Formula, Case, Theory, Remark, Result
gaseous GaH2(OEt), name: ethoxodihydridogallium, G0W0@ωB97X-D3(BJ)//ωB97X-D3(BJ), -, "binding energy of the occupied level numbered 1 from the HOMO, degenerate sets counted once 10.3 eV"
gaseous Ga(SH)3, name: tris(sulfanyl)gallium, G0W0@ωB97X-D3(BJ)//ωB97X-D3(BJ), -, "binding energy of the occupied level numbered 1 from the HOMO, degenerate sets counted once 10.0 eV"
gaseous MnMe2, name: dimethylmanganese, G0W0@ωB97X-D3(BJ)//ωB97X-D3(BJ), not checked against measurements, "binding energy of the occupied level numbered 1 from the HOMO, degenerate sets counted once 8.9 eV; binding energy of the occupied level numbered 2 from the HOMO, degenerate sets counted once 10.1 eV; binding energy of the occupied level numbered 3 from the HOMO, degenerate sets counted once 10.7 eV; binding energy of the occupied level numbered 4 from the HOMO, degenerate sets counted once 12.0 eV; binding energy of the occupied level numbered 5 from the HOMO, degenerate sets counted once 12.9 eV; binding energy of the occupied level numbered 6 from the HOMO, degenerate sets counted once 13.1 eV"
gaseous Be(OH), name: hydroxoberyllium, G0W0@ωB97X-D3(BJ)//ωB97X-D3(BJ), not checked against measurements, "binding energy of the occupied level numbered 1 from the HOMO, degenerate sets counted once 8.4 eV; binding energy of the occupied level numbered 2 from the HOMO, degenerate sets counted once 12.6 eV; binding energy of the occupied level numbered 3 from the HOMO, degenerate sets counted once 13.0 eV; binding energy of the occupied level numbered 4 from the HOMO, degenerate sets counted once 18.1 eV; binding energy of the occupied level numbered 5 from the HOMO, degenerate sets counted once 30.9 eV"
gaseous Si(NEtMe)(OMe)2, name: (ethylmethylamido)dimethoxosilicon, G0W0@ωB97X-D3(BJ)//ωB97X-D3(BJ), not checked against measurements, "binding energy of the occupied level numbered 1 from the HOMO, degenerate sets counted once 7.5 eV; binding energy of the occupied level numbered 2 from the HOMO, degenerate sets counted once 8.7 eV; binding energy of the occupied level numbered 3 from the HOMO, degenerate sets counted once 9.4 eV; binding energy of the occupied level numbered 4 from the HOMO, degenerate sets counted once 10.8 eV; binding energy of the occupied level numbered 5 from the HOMO, degenerate sets counted once 11.1 eV; binding energy of the occupied level numbered 6 from the HOMO, degenerate sets counted once 11.6 eV"
gaseous MoSCl2, name: dichlorosulfidomolybdenum, G0W0@ωB97X-D3(BJ)//ωB97X-D3(BJ), not checked against measurements, "binding energy of the occupied level numbered 1 from the HOMO, degenerate sets counted once 9.1 eV; binding energy of the occupied level numbered 2 from the HOMO, degenerate sets counted once 9.8 eV; binding energy of the occupied level numbered 3 from the HOMO, degenerate sets counted once 10.9 eV; binding energy of the occupied level numbered 4 from the HOMO, degenerate sets counted once 11.5 eV; binding energy of the occupied level numbered 5 from the HOMO, degenerate sets counted once 11.6 eV; binding energy of the occupied level numbered 6 from the HOMO, degenerate sets counted once 11.8 eV"
gaseous HfCl2(OMe)2, name: dichlorodimethoxohafnium, G0W0@ωB97X-D3(BJ)//ωB97X-D3(BJ), not checked against measurements, "binding energy of the occupied level numbered 1 from the HOMO, degenerate sets counted once 11.1 eV; binding energy of the occupied level numbered 2 from the HOMO, degenerate sets counted once 11.1 eV; binding energy of the occupied level numbered 3 from the HOMO, degenerate sets counted once 11.7 eV; binding energy of the occupied level numbered 4 from the HOMO, degenerate sets counted once 11.9 eV; binding energy of the occupied level numbered 5 from the HOMO, degenerate sets counted once 12.2 eV; binding energy of the occupied level numbered 6 from the HOMO, degenerate sets counted once 12.6 eV"
gaseous CHF3, name: trifluoromethane, G0W0@ωB97X-D3(BJ)//ωB97X-D3(BJ), -, "binding energy of the occupied level numbered 1 from the HOMO, degenerate sets counted once 15.0 eV; binding energy of the occupied level numbered 2 from the HOMO, degenerate sets counted once 15.6 eV; binding energy of the occupied level numbered 3 from the HOMO, degenerate sets counted once 16.2 eV; binding energy of the occupied level numbered 4 from the HOMO, degenerate sets counted once 17.3 eV"
gaseous MoCl4(OtBu), name: (tert-butoxo)tetrachloromolybdenum, G0W0@ωB97X-D3(BJ)//ωB97X-D3(BJ), not checked against measurements, "binding energy of the occupied level numbered 1 from the HOMO, degenerate sets counted once 9.0 eV; binding energy of the occupied level numbered 2 from the HOMO, degenerate sets counted once 10.1 eV; binding energy of the occupied level numbered 3 from the HOMO, degenerate sets counted once 10.3 eV; binding energy of the occupied level numbered 4 from the HOMO, degenerate sets counted once 10.9 eV; binding energy of the occupied level numbered 5 from the HOMO, degenerate sets counted once 11.1 eV; binding energy of the occupied level numbered 6 from the HOMO, degenerate sets counted once 11.2 eV"
gaseous Ge(OH)(hfac), name: (hexafluoroacetylacetonato)(hydroxo)germanium, G0W0@ωB97X-D3(BJ)//ωB97X-D3(BJ), -, "binding energy of the occupied level numbered 1 from the HOMO, degenerate sets counted once 10.1 eV; binding energy of the occupied level numbered 2 from the HOMO, degenerate sets counted once 10.4 eV; binding energy of the occupied level numbered 3 from the HOMO, degenerate sets counted once 11.5 eV; binding energy of the occupied level numbered 4 from the HOMO, degenerate sets counted once 12.0 eV; binding energy of the occupied level numbered 5 from the HOMO, degenerate sets counted once 13.0 eV; binding energy of the occupied level numbered 6 from the HOMO, degenerate sets counted once 14.1 eV"
gaseous MoO2(OMe), name: methoxodioxomolybdenum, G0W0@ωB97X-D3(BJ)//ωB97X-D3(BJ), not checked against measurements, "binding energy of the occupied level numbered 1 from the HOMO, degenerate sets counted once 9.0 eV; binding energy of the occupied level numbered 2 from the HOMO, degenerate sets counted once 11.3 eV; binding energy of the occupied level numbered 3 from the HOMO, degenerate sets counted once 11.6 eV; binding energy of the occupied level numbered 4 from the HOMO, degenerate sets counted once 12.3 eV; binding energy of the occupied level numbered 5 from the HOMO, degenerate sets counted once 12.6 eV; binding energy of the occupied level numbered 6 from the HOMO, degenerate sets counted once 13.0 eV"
gaseous Ni(O)H, name: hydridooxonickel, G0W0@ωB97X-D3(BJ)//ωB97X-D3(BJ), not checked against measurements; a ground state's spin is unsure, "binding energy of the occupied level numbered 1 from the HOMO, degenerate sets counted once 11.1 eV; binding energy of the occupied level numbered 2 from the HOMO, degenerate sets counted once 11.1 eV; binding energy of the occupied level numbered 3 from the HOMO, degenerate sets counted once 11.7 eV; binding energy of the occupied level numbered 4 from the HOMO, degenerate sets counted once 11.7 eV; binding energy of the occupied level numbered 5 from the HOMO, degenerate sets counted once 11.8 eV; binding energy of the occupied level numbered 6 from the HOMO, degenerate sets counted once 12.4 eV"
gaseous RuOBr, name: bromooxoruthenium, G0W0@ωB97X-D3(BJ)//ωB97X-D3(BJ), not checked against measurements; a ground state's spin is unsure, "binding energy of the occupied level numbered 1 from the HOMO, degenerate sets counted once 9.4 eV; binding energy of the occupied level numbered 2 from the HOMO, degenerate sets counted once 9.4 eV; binding energy of the occupied level numbered 3 from the HOMO, degenerate sets counted once 9.5 eV; binding energy of the occupied level numbered 4 from the HOMO, degenerate sets counted once 10.5 eV; binding energy of the occupied level numbered 5 from the HOMO, degenerate sets counted once 10.5 eV; binding energy of the occupied level numbered 6 from the HOMO, degenerate sets counted once 10.6 eV"
gaseous Si2Me6, name: hexamethyldisilane, G0W0@ωB97X-D3(BJ)//ωB97X-D3(BJ), -, "binding energy of the occupied level numbered 1 from the HOMO, degenerate sets counted once 9.0 eV; binding energy of the occupied level numbered 2 from the HOMO, degenerate sets counted once 10.6 eV; binding energy of the occupied level numbered 3 from the HOMO, degenerate sets counted once 11.0 eV; binding energy of the occupied level numbered 4 from the HOMO, degenerate sets counted once 13.5 eV; binding energy of the occupied level numbered 5 from the HOMO, degenerate sets counted once 13.8 eV; binding energy of the occupied level numbered 6 from the HOMO, degenerate sets counted once 14.3 eV"
gaseous IrCl(CO)2, name: dicarbonylchloroiridium, G0W0@ωB97X-D3(BJ)//ωB97X-D3(BJ), not checked against measurements, "binding energy of the occupied level numbered 1 from the HOMO, degenerate sets counted once 9.5 eV; binding energy of the occupied level numbered 2 from the HOMO, degenerate sets counted once 10.1 eV; binding energy of the occupied level numbered 3 from the HOMO, degenerate sets counted once 10.5 eV; binding energy of the occupied level numbered 4 from the HOMO, degenerate sets counted once 11.0 eV; binding energy of the occupied level numbered 5 from the HOMO, degenerate sets counted once 11.9 eV; binding energy of the occupied level numbered 6 from the HOMO, degenerate sets counted once 12.4 eV"
gaseous Ti(MeCp)Cl3, name: trichloro(methylcyclopentadienyl)titanium, G0W0@ωB97X-D3(BJ)//ωB97X-D3(BJ), not checked against measurements, "binding energy of the occupied level numbered 1 from the HOMO, degenerate sets counted once 9.7 eV; binding energy of the occupied level numbered 2 from the HOMO, degenerate sets counted once 10.8 eV; binding energy of the occupied level numbered 3 from the HOMO, degenerate sets counted once 11.5 eV; binding energy of the occupied level numbered 4 from the HOMO, degenerate sets counted once 12.0 eV; binding energy of the occupied level numbered 5 from the HOMO, degenerate sets counted once 12.4 eV; binding energy of the occupied level numbered 6 from the HOMO, degenerate sets counted once 12.4 eV"
gaseous Si(nPr)F2, name: difluoro(propyl)silicon, G0W0@ωB97X-D3(BJ)//ωB97X-D3(BJ), not checked against measurements, "binding energy of the occupied level numbered 1 from the HOMO, degenerate sets counted once 8.9 eV; binding energy of the occupied level numbered 2 from the HOMO, degenerate sets counted once 11.9 eV; binding energy of the occupied level numbered 3 from the HOMO, degenerate sets counted once 12.4 eV; binding energy of the occupied level numbered 4 from the HOMO, degenerate sets counted once 12.8 eV; binding energy of the occupied level numbered 5 from the HOMO, degenerate sets counted once 13.6 eV; binding energy of the occupied level numbered 6 from the HOMO, degenerate sets counted once 14.6 eV"
gaseous Cu(CO)2, name: dicarbonylcopper, G0W0@ωB97X-D3(BJ)//ωB97X-D3(BJ), not checked against measurements, "binding energy of the occupied level numbered 1 from the HOMO, degenerate sets counted once 6.0 eV; binding energy of the occupied level numbered 2 from the HOMO, degenerate sets counted once 10.6 eV; binding energy of the occupied level numbered 3 from the HOMO, degenerate sets counted once 11.2 eV; binding energy of the occupied level numbered 4 from the HOMO, degenerate sets counted once 11.5 eV; binding energy of the occupied level numbered 5 from the HOMO, degenerate sets counted once 14.7 eV; binding energy of the occupied level numbered 6 from the HOMO, degenerate sets counted once 15.0 eV"
gaseous MoCl5(NHMe), name: pentachloro(methylamido)molybdenum, G0W0@ωB97X-D3(BJ)//ωB97X-D3(BJ), not checked against measurements, "binding energy of the occupied level numbered 1 from the HOMO, degenerate sets counted once 10.3 eV; binding energy of the occupied level numbered 2 from the HOMO, degenerate sets counted once 10.7 eV; binding energy of the occupied level numbered 3 from the HOMO, degenerate sets counted once 10.7 eV; binding energy of the occupied level numbered 4 from the HOMO, degenerate sets counted once 11.1 eV; binding energy of the occupied level numbered 5 from the HOMO, degenerate sets counted once 11.3 eV; binding energy of the occupied level numbered 6 from the HOMO, degenerate sets counted once 11.7 eV"
gaseous AlHEt2, name: diethylhydridoaluminium, G0W0@ωB97X-D3(BJ)//ωB97X-D3(BJ), -, "binding energy of the occupied level numbered 1 from the HOMO, degenerate sets counted once 9.6 eV"
gaseous MnCl(CO)4, name: tetracarbonylchloromanganese, G0W0@ωB97X-D3(BJ)//ωB97X-D3(BJ), not checked against measurements, "binding energy of the occupied level numbered 1 from the HOMO, degenerate sets counted once 9.0 eV; binding energy of the occupied level numbered 2 from the HOMO, degenerate sets counted once 9.1 eV; binding energy of the occupied level numbered 3 from the HOMO, degenerate sets counted once 9.2 eV; binding energy of the occupied level numbered 4 from the HOMO, degenerate sets counted once 10.9 eV; binding energy of the occupied level numbered 5 from the HOMO, degenerate sets counted once 11.0 eV; binding energy of the occupied level numbered 6 from the HOMO, degenerate sets counted once 11.8 eV"
gaseous SnOBr, name: bromooxotin, G0W0@ωB97X-D3(BJ)//ωB97X-D3(BJ), not checked against measurements, "binding energy of the occupied level numbered 1 from the HOMO, degenerate sets counted once 10.1 eV; binding energy of the occupied level numbered 2 from the HOMO, degenerate sets counted once 10.2 eV; binding energy of the occupied level numbered 3 from the HOMO, degenerate sets counted once 10.8 eV; binding energy of the occupied level numbered 4 from the HOMO, degenerate sets counted once 10.9 eV; binding energy of the occupied level numbered 5 from the HOMO, degenerate sets counted once 11.0 eV; binding energy of the occupied level numbered 6 from the HOMO, degenerate sets counted once 11.6 eV"